Simulation summary

Formula	Case	Theory	Remark	Result
exit-channel complex of the gas-phase RuF5 + TiCl4 → RuClF4 + TiCl3F ligand exchange	total spin 3/2	PW6B95-D3(BJ)//ωB97X-D3(BJ)	not checked against measurements	H − H(separated reactants) at 298 K -186.1 kJ/mol
Hf in hcp Ru at the symmetric tilt grain boundary with boundary plane (11-22) and rotation axis [1-100]	1 solute atom per 0.95 nm²	RPBE	only its sign in r2SCAN was checked against measurements	change in ideal work of separation per segregant atom, Rice-Wang thermodynamic model, segregant at its most favourable site on either fracture surface (negative if embrittling) -0.48 eV